compound, system, theory, "shortest Cl–W distance between the molecule and the surface (Cl in the molecule, W in the surface) [angstrom]", height of the precursor Mo atom above the topmost heavy atom of the undisturbed layer [angstrom], net Bader charge of the adsorbed molecule [e]
clean (110) surface of tungsten, "MoCl5 adsorbed on a full inhibitor layer of CF3COOH (bound by CF3COOH → C2OF3* + O* + ½ H2; 3.4 per nm²), less one molecule per cell,, 1.48 nm² cell", r2SCAN+rVV10, 2.56, 0.3, -0.70